First-principles data

r2SCAN+U predicts that monoclinic Ba2MnO3 (space group No. 15) has a valence-band separation Ev1 − Ev2 within the VBM spin channel of 0.00 eV.
r2SCAN+U+rVV10 predicts that monoclinic NH4FePO4·H2O (space group No. 7) has a valence-band separation Ev1 − Ev2 within the VBM spin channel of 0.00 eV.
r2SCAN+U predicts that cubic Tl4SrMn3F12 (space group No. 229) has a valence-band separation Ev1 − Ev2 within the VBM spin channel of 0.00 eV.
r2SCAN predicts that triclinic CsAg2(SeO3)2 (space group No. 2) has a valence-band separation Ev1 − Ev2 within the VBM spin channel of 0.21 eV.
r2SCAN+rVV10 gives orthorhombic FrGdZnTe3 (space group No. 63) a valence-band separation Ev1 − Ev2 within the VBM spin channel of 0.09 eV.
r2SCAN+U+rVV10 predicts that monoclinic MnAl2I4Br4 (space group No. 12) has a valence-band separation Ev1 − Ev2 within the VBM spin channel of 0.22 eV.
r2SCAN+U gives Mg6ZnMnO8 (space group P4/mmm) a valence-band separation Ev1 − Ev2 within the VBM spin channel of 0.13 eV.
r2SCAN+rVV10 gives triclinic RbLi2OsCl8 (space group No. 2) a valence-band separation Ev1 − Ev2 within the VBM spin channel of 0.00 eV.
r2SCAN+rVV10 predicts that C12H22CoO6 (space group P-1) has a valence-band separation Ev1 − Ev2 within the VBM spin channel of 0.30 eV and an absolute energy difference between the majority- and minority-spin VBMs of 0.40 eV.
r2SCAN predicts that NaMnPaN3 (space group C2/m) has a valence-band separation Ev1 − Ev2 within the VBM spin channel of 0.00 eV.
r2SCAN+U gives monoclinic Y2FeAlO6 (space group No. 14) a valence-band separation Ev1 − Ev2 within the VBM spin channel of 0.00 eV.
r2SCAN+rVV10 gives monoclinic NpI4 (space group No. 15) a valence-band separation Ev1 − Ev2 within the VBM spin channel of 0.06 eV.
r2SCAN gives orthorhombic Sr2CuNpS5 (space group No. 36) a valence-band separation Ev1 − Ev2 within the VBM spin channel of 0.00 eV.
r2SCAN+U+rVV10 predicts that monoclinic Ba2CoBr6 (space group No. 14) has a valence-band separation Ev1 − Ev2 within the VBM spin channel of 0.11 eV.
r2SCAN gives NaNpMo2O8 (space group I-4) a valence-band separation Ev1 − Ev2 within the VBM spin channel of 0.03 eV.
r2SCAN predicts that monoclinic CaAgGe2O6 (space group No. 15) has a valence-band separation Ev1 − Ev2 within the VBM spin channel of 0.00 eV.